Calculated properties

| Compound | System | Functional | Remark | Result |
|---|---|---|---|---|
| gas-phase dissociative ionization e⁻ + ZnEt(NCO) → Zn(NCO) + C2H5⁺ + 2 e⁻ | - | B2GP-PLYP-D3(BJ)//ωB97X-D3(BJ) | not checked against measurements | thermochemical reaction threshold ΔE(0 K) 11.10 eV |
| low-density amorphous InGaZnO₄ (5.24 g/cm³) | O atom (bonded to 1 In and 2 Ga; 3.22 Å from the defect) at an O vacancy (charge 0; the missing O was bonded to 1 Ga and 3 Zn; nearest metals Ga at 1.6 Å, Zn at 1.7 Å, Zn at 2.5 Å, Zn at 2.6 Å and Zn at 3.7 Å) | LAK on r2SCAN geometries | such values missed their lab check; a learned potential made the glass | NQCC C_Q for ¹⁷O 4.80 MHz |
| zinc-blende GaAs | P_Ga, charge +1, 1 unpaired electron, no free-carrier scattering, 1e20 defects/cm³ | PBEsol (partly with r2SCAN force constants) + T-matrix and Boltzmann transport | the same calculation in r2SCAN missed its lab check on dopants that give free carriers; the defect's scattering is probably a little low; leaves out scattering by the defect's spin or reorientation; from a small supercell, whose images affect the defect strongly | κph at 300 K for a 20 nm phonon-boundary scattering length 4.73 W m⁻¹ K⁻¹; κph at 300 K for a 100 nm phonon-boundary scattering length 8.52 W m⁻¹ K⁻¹; κph at 300 K for a 1000 nm phonon-boundary scattering length 13.3 W m⁻¹ K⁻¹ |
| the gas-phase reaction SiH(CH3)3 → Si(CH3)3 + H | - | PBE0-D3(BJ) | not checked against measurements | heat of reaction, ΔH, at 298 K 373.8 kJ/mol; reaction entropy change, ΔSr, at 298 K and 1 bar 120 J/(mol K) |